Simulation summary

Ni2CoB (Cmcm, orthorhombic) by r2SCAN+SOC → magnetization M 0.5 μB/atom
NiCuF6 (R-3) by r²SCAN (remark: doubtful) → magnetization M 0.1 μB/atom